ilmenite NaNbO$_3$
functional: r²SCAN
magnetic moment: 0.00 μB per atom